First-principles data

Compound  Space group  Case  Functional  Remark  Surface energy per unit area [J m⁻²]  experiment
TiVO4  Cmmm  (100) surface, 12.8 Å film  r2SCAN+D3(BJ)-ATM  doubtful: it includes the strain energy of another functional's geometry  0.40  -
TaNb2C3(010) surface  Immm, #71  8.9 Å slab  WC  doubtful: it includes the strain energy of another functional's geometry  1.78  -
YSc3InN5(110) surface  I4mm, #107  4.6 Å slab  DFT (PBEsol)  -  1.07  -
PdSeS(010) surface  P21/c, #14  11.4 Å slab  DFT (PBEsol)  -  0.65  -
RhPtAl2  P4/mmm  (110) surface, 8.8 Å film  DFT (PBEsol)  doubtful: it includes the strain energy of another functional's geometry  1.40  -
Ge5SSeTe3(010) surface  Cm, #8  6.2 Å slab  DFT-LDA  doubtful: it includes the strain energy of another functional's geometry  0.50  -
keatite (silica)  -  (001)-oriented surface, 4.6 Å slab  MACE-MPA-0+D3(BJ) (machine-learned potential)  -  1.42  SiO2 (amorphous): mean surface energy 0.26 J/m² (siloxane (Si-O-Si) surface)
half-Heusler TiPtGe  F-43m  (110) surface, 10.5 Å film  PET-OMAD-S (machine-learned potential)  -  2.01  -
chalcopyrite CaGeN2(110) surface  -  7.7 Å slab  DFT (PBEsol)  -  1.41  -
rutile TiO2  P42/mnm  (100) surface, 11.5 Å film  DFT (r2SCAN)  -  1.00  TiO2 (rutile, P42/mnm): mean surface energy 2.2 J/m² (calorimetry)
MgAl2(10-11) surface  P-3m1, #164  10.1 Å slab  BLYP  doubtful: it includes the strain energy of another functional's geometry  0.39  -
ScGaN2(10-10) surface  R-3m, #166  4.5 Å slab  DFT (r2SCAN)  -  2.39  -
Nb2AsP  Imm2  (010) surface, 3.4 Å film  DFT (PBE)  doubtful: it includes the strain energy of another functional's geometry  1.81  -
HfZrC2(10-10) surface  R-3m, #166  5.7 Å slab  DFT (PBE)  doubtful: it includes the strain energy of another functional's geometry  3.77  -
InGaAsSb(11-20) surface  R3m, #160  6.6 Å slab  PBEsol+D3  doubtful: it includes the strain energy of another functional's geometry  0.63  -
CoFe(010) surface  P21/m, #11  8.0 Å slab  MACE-MPA-0 (machine-learned potential)  -  2.43  -
Heusler FeCo2Ge  Fm-3m  (110) surface, 8.0 Å film  DFT (PBEsol)  -  1.89  -
ZrCuSi2(100) surface  P4/nmm, #129  5.5 Å slab  AM05  doubtful: it includes the strain energy of another functional's geometry  2.25  -
In3PAs2  P3m1  (11-20) surface, 8.5 Å film  SevenNet-l3i5 (machine-learned potential)  -  0.46  -
Ta2VC3(001) surface  Immm, #71  13.8 Å slab  DFT (PBEsol)  -  3.85  -
CdSnAs2  R-3m  (11-20) surface, 4.0 Å film  rSCAN  doubtful: it includes the strain energy of another functional's geometry  0.27  -
B20 cobalt monogermanide(001) surface  -  7.0 Å slab  DFT (PBE)  -  1.28  -
LuCrO3  Pnma  (100) surface, 5.5 Å film  PET-OMat-S (machine-learned potential)  not the ground state  1.59  -
TiMoNi4(110) surface  C2/m, #12  7.5 Å slab  DFT (PBEsol)  -  2.93  -
Ti3Cu2Al  Pmmn  (010) surface, 4.2 Å film  PET-OMat-S (machine-learned potential)  -  1.92  -
Ge5Si2C3  R3m  (11-20) surface, 3.5 Å film  DFT (r2SCAN)  doubtful: it includes the strain energy of another functional's geometry  0.58  -
gold dioxide(001) surface  I41/amd, #141  9.5 Å slab  SevenNet-l3i5 (machine-learned potential)  -  1.16  -
θ-tantalum nitride(11-20) surface  P-6m2, #187  7.4 Å slab  PET-MAD-S 1.6 (machine-learned potential)  -  3.33  -
Mn2Fe2Co  C2/m  (110) surface, 11.1 Å film  WC  doubtful: it includes the strain energy of another functional's geometry  3.30  -
hexagonal lithium phosphide(10-10) surface  -  7.3 Å slab  MACE-MPA-0+D3(BJ) (machine-learned potential)  -  1.74  -
silver(III) oxide(010) surface  Fdd2, #43  6.4 Å slab  DFT (PBE)  doubtful: it includes the strain energy of another functional's geometry  0.93  -
Cu5Zn2  C2/m  (001) surface, 11.6 Å film  DFT-LDA  doubtful: it includes the strain energy of another functional's geometry  2.37  -